## β-Si3N4(0001) with 6.0 NH2 and 6.0 NH per nm², after adsorbing 0.7 HF per nm², 1.50 nm² cell
r²SCAN+rVV10 results
remark: from a provisional projection
average F–Si ICOHP of added F bonded to 1 Si: -8.48 eV
ICOBI-derived mean bond order of F–Si bonds formed by added F having 1 Si in the first coordination shell: 0.61